Calculated properties

According to GGA-PBEsol, Fe₅Ni (space group Cmmm) (at 7.5 GPa) has a net magnetic moment μ of 2.08 μ_B/atom.

According to r²SCAN, B₇Ta₆W (space group C2/m) (at the lattice parameters of Ta₆WC₇) has a density of states within about 0.4 eV of the Fermi energy of 0.196 states/eV per atom.

According to revTPSS, CGe₃PbSi₃ (space group Pmm2) (biaxial ε∥ = -1%, (100) plane) has a density of states within about 0.2 eV of the Fermi energy of 0.221 states/eV per atom.

At the GGA-PBEsol level, Al₅BN₆ (space group R3) (biaxial ε∥ = -0.5%, (0001) plane) shows a theoretical Eg (direct) of 4.417 eV.